{"compound": "hexagonal La2O3", "space_group": "P-3m1", "system": "N on O's site next to Si on La's site, in its lowest form at each charge", "method": "HSE06 hybrid DFT", "remark": "not checked against measurements", "ε(+2/0) − E_VBM at ΔV/V = -1.5% (hydrostatic) [eV]": 2.067, "ε(+2/0) − E_VBM at ΔV/V = +1.5% (hydrostatic) [eV]": 2.065, "(+2/0) charge transition level above the VBM at -2% biaxial strain in the (001) plane [eV]": 1.963, "(+2/0) charge transition level above the VBM at +2% biaxial strain in the (001) plane [eV]": 2.062, "Fermi level above EV at which the stable charge state changes between +2 and 0, for the lowest-energy defect orientation at -1% strain under uniaxial stress along [100] [eV]": 2.061, "Fermi level above EV at which the stable charge state changes between +2 and 0, for the lowest-energy defect orientation at +1% strain under uniaxial stress along [100] [eV]": 2.104}
{"compound": "wurtzite GaN", "space_group": "P63mc", "system": "As on N's site next to Mn on Ga's site, in its lowest form at each charge", "method": "HSE06 hybrid DFT", "remark": "not checked against measurements", "ε(+1/0) − E_VBM at ΔV/V = -1.5% (hydrostatic) [eV]": 1.167, "ε(+1/0) − E_VBM at ΔV/V = +1.5% (hydrostatic) [eV]": 1.105, "(+1/0) charge transition level above the VBM at -2% biaxial strain in the (001) plane [eV]": 1.233, "(+1/0) charge transition level above the VBM at +2% biaxial strain in the (001) plane [eV]": 0.902, "Fermi level above EV at which the stable charge state changes between +1 and 0, for the lowest-energy defect orientation at -1% strain under uniaxial stress along [100] [eV]": 1.153, "Fermi level above EV at which the stable charge state changes between +1 and 0, for the lowest-energy defect orientation at +1% strain under uniaxial stress along [100] [eV]": 1.128}
{"compound": "rutile SnO₂", "system": "Pt dopant on a Sn site (Pt_Sn), most favourable atomic arrangement for each defect charge", "method": "HSE06 hybrid DFT", "remark": "the supercell may bias an open shell's anisotropy; not checked against measurements", "ε(+1/0) − E_VBM at ΔV/V = -1.5% (hydrostatic) [eV]": 0.835, "ε(+1/0) − E_VBM at ΔV/V = +1.5% (hydrostatic) [eV]": 0.799, "(+1/0) charge transition level above the VBM at -2% biaxial strain in the (001) plane [eV]": 0.904, "(+1/0) charge transition level above the VBM at +2% biaxial strain in the (001) plane [eV]": 0.760, "(+1/0) charge transition level above the VBM at -1% strain under uniaxial stress along [100] [eV]": 0.826, "(+1/0) charge transition level above the VBM at +1% strain under uniaxial stress along [100] [eV]": 0.811}
{"compound": "α-Al₂O₃", "system": "Zn–Cu defect pair (Zn_Al–Cuᵢ), most favourable atomic arrangement for each defect charge", "method": "HSE06 hybrid DFT", "remark": "the supercell may bias an open shell's anisotropy; not checked against measurements", "ε(+1/0) − E_VBM at ΔV/V = -1.5% (hydrostatic) [eV]": 3.225, "ε(+1/0) − E_VBM at ΔV/V = +1.5% (hydrostatic) [eV]": 3.186, "(+1/0) charge transition level above the VBM at -2% biaxial strain in the (001) plane [eV]": 3.426, "(+1/0) charge transition level above the VBM at +2% biaxial strain in the (001) plane [eV]": 2.738, "Fermi level above EV at which the stable charge state changes between +1 and 0, for the lowest-energy defect orientation at -1% strain under uniaxial stress along [100] [eV]": 3.265, "Fermi level above EV at which the stable charge state changes between +1 and 0, for the lowest-energy defect orientation at +1% strain under uniaxial stress along [100] [eV]": 3.154}